Computed values

1. β-Si3N4 (P63/m), C on Si's site next to Hf on Si's site, charge +1, spin 1/2, about C1 symmetry, nucleus: N with 2 Si at 1.73 Å, with the most spin: r2SCAN on HSE06 geometries CQ(¹⁴N) 4.69 MHz, local spin population from Voronoi analysis 0.729 electrons
2. AlN, Ca atom occupying an Al lattice site paired with a Zr atom occupying an Al lattice site (Ca_{Al}–Zr_{Al}), charge +1, spin 1/2, about C1 symmetry, nucleus: N with 4 Al at 1.85 to 1.91 Å, 2.78 Å from the atom with the most spin: r2SCAN on HSE06 geometries CQ(¹⁴N) 0.09 MHz, local spin population from Voronoi analysis 0.057 electrons